According to DFT-HSE06, Sb3GaSe2S2Te2 (Cm, #8) has a calculated VBM–CBM gap of 0.81 eV.
At the DFT-PBEsol level, the Pd (110) surface (6.8 Å thick layer) shows a calculated VBM–CBM gap of 0.00 eV. Experiment gives bulk Pd (Fm-3m) a band gap of 0 eV (a metal, no gap).